formula; space group; case; theory; isotropic part of the nitrogen-14 hyperfine tensor [MHz]; nitrogen-14 anisotropic hyperfine parameter (A∥ − a)/2 [MHz]; quadrupolar coupling constant CQ for nitrogen-14 [MHz]; Voronoi spin population of the atom [electrons]
beta-trisilicon tetranitride; -; N-on-Si antisite, charge +2, spin 1/2, about Cs symmetry, nucleus: N with 3 N at 1.33 to 1.35 Å, part of the defect, 2.58 Å from the atom with the most spin; DD-PBE0 on HSE06 geometries; -0.16; 0.21; -0.58; -0.001
wurtzite GaN; P63mc; Ga on N's site, charge +2, spin 1, about C3v symmetry, nucleus: N with 4 Ga at 1.91 to 1.96 Å, 3.28 Å from the atom with the most spin, mean of 6 alike; PBEsol on HSE06 geometries; 6.79; 1.95; 0.47; 0.078